DFT results

beta-AgI, Br replacing I, substituted fraction x = 1/18
functional: GGA-PBEsol
substitution energy: -0.03 eV

MgCo3O4 (P2/m), Fe replacing Co (site 1 of 2), substituted fraction x = 1/12
functional: GGA-PBEsol
substitution energy: -0.64 eV

Ge2SiN4 (Pm), O replacing N (site 1 of 8), substituted fraction x = 1/16
functional: MACE-MPA-0 (machine-learned potential)
substitution energy: -2.08 eV

La2Si3O9 (P6_3/m), B replacing Si, substituted fraction x = 1/6
functional: PBE+D3
remark: doubtful: it includes the strain energy of another functional's geometry
substitution energy: 2.96 eV

SiGe (P-3m1), Bi replacing Ge (next to 4 Si), substituted fraction x = 1/16
functional: r²SCAN
remark: doubtful: it includes the strain energy of another functional's geometry
substitution energy: 1.85 eV

MgZnO2 (P-4m2), F substituting for O, 1 in 16
functional: r²SCAN
remark: doubtful: it includes the strain energy of another functional's geometry
substitution energy: 0.62 eV

GeSiN2O (P21), Ga substituting for Si, 1 in 6
functional: MACE-MPA-0 (machine-learned potential)
substitution energy: 2.69 eV

ScB3O6 (C2), Pb replacing Sc, substituted fraction x = 1/4
functional: r²SCAN
substitution energy: 7.62 eV

NbMoSSe3 (P3m1), As replacing S, substituted fraction x = 1/4
functional: GGA-PBE
remark: doubtful: it includes the strain energy of another functional's geometry
substitution energy: 2.00 eV

GaAl3N4 (Pm), Zn replacing Al (site 3 of 3), substituted fraction x = 1/12
functional: PET-OMat-S (machine-learned potential)
substitution energy: 3.77 eV

matlockite-type PbFBr, S replacing Br, substituted fraction x = 1/8
functional: WC
remark: doubtful: it includes the strain energy of another functional's geometry
substitution energy: 2.48 eV

InGaN2 (P3m1), Sn replacing Ga, substituted fraction x = 1/9
functional: MACE-MPA-0 (machine-learned potential)
substitution energy: 1.27 eV

CdZn2O3 (P3m1), La replacing Cd, substituted fraction x = 1/4
functional: MACE-MPA-0 (machine-learned potential)
substitution energy: -4.28 eV

TaTiCN (P4/mmm), Zr replacing Ti, substituted fraction x = 1/8
functional: GGA-PBEsol
remark: doubtful: it includes the strain energy of another functional's geometry
substitution energy: 0.38 eV

TiVS4 (P-3m1), Al replacing vanadium, doped at 1 in 4, biaxially strained by -2.4% in the (0001) plane
functional: PBE+D3(BJ)
substitution energy: 0.96 eV

In3P2As (I-4m2), Sb replacing As, substituted fraction x = 1/5
functional: GGA-PBE
remark: doubtful: it includes the strain energy of another functional's geometry
substitution energy: 0.48 eV